Q: What does r2SCAN give for AgCuZnGeTe4 (I-4)?
A: The EPC constant λ at a p-type doping level of 0.1 holes/atom (r2SCAN) is 0.33, the logarithmic average frequency of the Eliashberg function α²F(ω) from r2SCAN with 0.1 doped holes per atom is 7.8 meV, the superconducting critical temperature T_c at a hole doping of 0.1 per atom (anisotropic theory, r2SCAN) is 0.1 K and the superconducting critical temperature T_c at a hole concentration of 0.1 per atom in r2SCAN is 0.0 K.

Task: estimate the r2SCAN result for Cu2ZnGeSe2S2 (Pmn2_1).
Answer: EPC constant λ at a p-type doping level of 0.1 holes/atom (r2SCAN) 0.23, logarithmic average frequency of the Eliashberg function α²F(ω) from r2SCAN with 0.1 doped holes per atom 12.9 meV, superconducting critical temperature T_c at a hole doping of 0.1 per atom (anisotropic theory, r2SCAN) 0.0 K and superconducting critical temperature T_c at a hole concentration of 0.1 per atom in r2SCAN 0.0 K

Task: estimate the r2SCAN result for B6As (R-3m).
Answer: EPC constant λ at a p-type doping level of 0.1 holes/atom (r2SCAN) 0.85, logarithmic average frequency of the Eliashberg function α²F(ω) from r2SCAN with 0.1 doped holes per atom 57.1 meV, superconducting critical temperature T_c at a hole doping of 0.1 per atom (anisotropic theory, r2SCAN) 36.3 K and superconducting critical temperature T_c at a hole concentration of 0.1 per atom in r2SCAN 34.8 K

Task: estimate the r2SCAN result for BaYAgTe3 (Cmcm).
Answer: EPC constant λ at a p-type doping level of 0.1 holes/atom (r2SCAN) 0.23, logarithmic average frequency of the Eliashberg function α²F(ω) from r2SCAN with 0.1 doped holes per atom 7.5 meV, superconducting critical temperature T_c at a hole doping of 0.1 per atom (anisotropic theory, r2SCAN) 0.0 K and superconducting critical temperature T_c at a hole concentration of 0.1 per atom in r2SCAN 0.0 K

Q: What does r2SCAN give for Ag2CdSnTe3S (Cm)?
A: The EPC constant λ at a p-type doping level of 0.1 holes/atom (r2SCAN) is 0.30, the logarithmic average frequency of the Eliashberg function α²F(ω) from r2SCAN with 0.1 doped holes per atom is 5.8 meV, the superconducting critical temperature T_c at a hole doping of 0.1 per atom (anisotropic theory, r2SCAN) is 0.0 K and the superconducting critical temperature T_c at a hole concentration of 0.1 per atom in r2SCAN is 0.0 K.

Q: What does r2SCAN give for AgCu2SbS4 (I-42m)?
A: The EPC constant λ at a p-type doping level of 0.1 holes/atom (r2SCAN) is 0.29, the logarithmic average frequency of the Eliashberg function α²F(ω) from r2SCAN with 0.1 doped holes per atom is 13.7 meV, the superconducting critical temperature T_c at a hole doping of 0.1 per atom (anisotropic theory, r2SCAN) is 0.0 K and the superconducting critical temperature T_c at a hole concentration of 0.1 per atom in r2SCAN is 0.0 K.

Q: What does r2SCAN give for HgSnS3 (P21/m)?
A: The EPC constant λ at a p-type doping level of 0.1 holes/atom (r2SCAN) is 0.47, the logarithmic average frequency of the Eliashberg function α²F(ω) from r2SCAN with 0.1 doped holes per atom is 5.1 meV, the superconducting critical temperature T_c at a hole doping of 0.1 per atom (anisotropic theory, r2SCAN) is 0.5 K and the superconducting critical temperature T_c at a hole concentration of 0.1 per atom in r2SCAN is 0.4 K.

Task: estimate the r2SCAN result for CaZn3Te4 (I-42m).
Answer: EPC constant λ at a p-type doping level of 0.1 holes/atom (r2SCAN) 0.99, logarithmic average frequency of the Eliashberg function α²F(ω) from r2SCAN with 0.1 doped holes per atom 3.8 meV, superconducting critical temperature T_c at a hole doping of 0.1 per atom (anisotropic theory, r2SCAN) 2.8 K and superconducting critical temperature T_c at a hole concentration of 0.1 per atom in r2SCAN 2.8 K

Q: What does r2SCAN give for Ag2GeTe2Se (Cmc2_1)?
A: The EPC constant λ at a p-type doping level of 0.1 holes/atom (r2SCAN) is 0.67, the logarithmic average frequency of the Eliashberg function α²F(ω) from r2SCAN with 0.1 doped holes per atom is 3.9 meV, the superconducting critical temperature T_c at a hole doping of 0.1 per atom (anisotropic theory, r2SCAN) is 1.2 K and the superconducting critical temperature T_c at a hole concentration of 0.1 per atom in r2SCAN is 1.2 K.

Q: What does r2SCAN give for FeSi-type RuSi?
A: The EPC constant λ at a p-type doping level of 0.1 holes/atom (r2SCAN) is 0.18, the logarithmic average frequency of the Eliashberg function α²F(ω) from r2SCAN with 0.1 doped holes per atom is 26.2 meV, the superconducting critical temperature T_c at a hole doping of 0.1 per atom (anisotropic theory, r2SCAN) is 0.0 K and the superconducting critical temperature T_c at a hole concentration of 0.1 per atom in r2SCAN is 0.0 K.

Q: What does r2SCAN give for chalcopyrite BeSnAs2 (I-42d)?
A: The EPC constant λ at a p-type doping level of 0.1 holes/atom (r2SCAN) is 0.40, the logarithmic average frequency of the Eliashberg function α²F(ω) from r2SCAN with 0.1 doped holes per atom is 22.4 meV, the superconducting critical temperature T_c at a hole doping of 0.1 per atom (anisotropic theory, r2SCAN) is 0.7 K and the superconducting critical temperature T_c at a hole concentration of 0.1 per atom in r2SCAN is 0.8 K.

Q: What does r2SCAN give for Cu2ZnSnTe2S2 (C2)?
A: The EPC constant λ at a p-type doping level of 0.1 holes/atom (r2SCAN) is 0.25, the logarithmic average frequency of the Eliashberg function α²F(ω) from r2SCAN with 0.1 doped holes per atom is 11.8 meV, the superconducting critical temperature T_c at a hole doping of 0.1 per atom (anisotropic theory, r2SCAN) is 0.0 K and the superconducting critical temperature T_c at a hole concentration of 0.1 per atom in r2SCAN is 0.0 K.